Within r2SCAN+rVV10, P-3m1 Ta2C(0001) on C2/m GaTe(20-1) is found to have a shortest distance across of 2.65 Å and an interface dipole of 0.57 eV.
tetragonal Mo₃B₂(201) grown on cubic SrZrO₃(110) was studied in r2SCAN+rVV10, where its shortest distance across equals 2.11 Å and its interface dipole equals 1.75 eV.